Formula  System  Functional  Remark  Ge 3d5/2 binding energy (referenced to the vacuum level of the adsorbate-free surface, calibrated to one measured line) [eV]  XPS chemical shift of Ge 3d5/2 from the substrate component [eV]
Ge(100)-(2×1) with the dangling bond of every dimer atom saturated by one H  surface Ge atom (bonded to 3 Ge, and to Zr of the adsorbate; 0.3 Å above the adsorbate-free surface's top heavy atom) beside the adsorbed product of the step Ge-H* + ZrCp(NMe2)3 → Ge-Zr(C5H5)(NMe2)2* + HNMe2, surface coverage 0.78 nm⁻²  PBEsol ΔSCF on r2SCAN+rVV10 geometries  its lab check passed, but had no case like this; a 3p hole stands in for the 3d one; the product may have lower forms  33.34  -0.37